Computed values

Cd5STe4 in Imm2 by DFT-HSE06 → theoretical VBM–CBM gap 1.33 eV
InNSc2Y in No. 123, +0.75% strain applied along the [110] axis by DFT-HSE06 → theoretical VBM–CBM gap 0.00 eV
Au2BrI in No. 113, -1% strain applied along the [110] axis by DD-r2SCANH+SOC → theoretical VBM–CBM gap 2.63 eV
C2GeSi in No. 40 by GFN1-xTB (tight binding) → theoretical VBM–CBM gap 0.00 eV
ZrCoBi in F-43m by DFT-HSE06 → theoretical VBM–CBM gap 1.31 eV
SSe2TeZr2 in No. 6, +2.4% strain applied along the [001] axis by HSE06+D3(BJ) → theoretical VBM–CBM gap 0.15 eV
As4Ba3Mg2 in No. 12, at p = 4.5 GPa by SOGGA → theoretical VBM–CBM gap 0.00 eV
InNbO4 in No. 216 by DFT-HSE06 → theoretical VBM–CBM gap 6.02 eV
Co2Ir in No. 187 by PBEsol+DMFT (remark: not the ground state) → theoretical VBM–CBM gap 0.00 eV
CaHfO3 in R3c by DFT (LDA) → theoretical VBM–CBM gap 4.80 eV
Ir3SnPb2 in R32 by HSE12s → theoretical VBM–CBM gap 0.00 eV
SrSF6 in C2 by LMBJ → theoretical VBM–CBM gap 6.55 eV
MgSc4Zn3 in No. 166, cell parameters taken from Sc4Zn3Al by DFT-r2SCAN → theoretical VBM–CBM gap 0.00 eV
LiSrAs in P63/mmc by SOGGA11 → theoretical VBM–CBM gap 1.38 eV
AsB4P3 in No. 8 by GFN1-xTB (tight binding) → theoretical VBM–CBM gap 2.29 eV
GeTi2 in No. 139 by rSCAN → theoretical VBM–CBM gap 0.00 eV
L10 FePt, +3% strain applied along the [100] axis by DFT-r2SCAN → theoretical VBM–CBM gap 0.00 eV
Ca4Se5Sr2Te in No. 5 by MS0 → theoretical VBM–CBM gap 2.61 eV
O2Si in No. 82 by MN12-SX → theoretical VBM–CBM gap 7.18 eV; vs observed: O2Si (amorphous): band gap 8.9 eV (approximate)
AgF2Li in No. 166 by DFT-HSE06 → theoretical VBM–CBM gap 3.40 eV
AlGa3P4 in P3m1 by EV93 → theoretical VBM–CBM gap 1.91 eV
Br6Li2PTl in No. 148 by DD-RSH-CAM → theoretical VBM–CBM gap 3.47 eV
HfNScZr2 in No. 123 by DFT-PBEsol → theoretical VBM–CBM gap 0.00 eV
AgIn3Ir2 in No. 123 by MS-PBEl → theoretical VBM–CBM gap 0.00 eV
orthorhombic SiS2 in Ibam, -3% uniaxial strain along [100] by PBEsol+D3(BJ) (remark: doubtful: it relaxed to a cell whose proportions differ from the given one's by over 8%) → theoretical VBM–CBM gap 2.36 eV
Au6Nb2Ta in No. 166 by r2SCAN+SOC → theoretical VBM–CBM gap 0.00 eV
AlAsIn3P3 in No. 160 by DFT-HSE06 → theoretical VBM–CBM gap 1.70 eV
AgBr2Rb in No. 129 by DD-r2SCANH → theoretical VBM–CBM gap 4.43 eV
CdF4In2 in No. 139, +1.2% isotropic strain within the (001) plane by r2SCAN+rVV10 → theoretical VBM–CBM gap 0.95 eV
MgOSc3 in No. 221 by DFT-HSE06 → theoretical VBM–CBM gap 0.00 eV
Cu3TaS2Te2 in Cmm2, -3% uniaxial strain along [010] by DFT-PBEsol → theoretical VBM–CBM gap 1.17 eV
Mg5SSe4 in No. 160 by r2SCANh → theoretical VBM–CBM gap 3.89 eV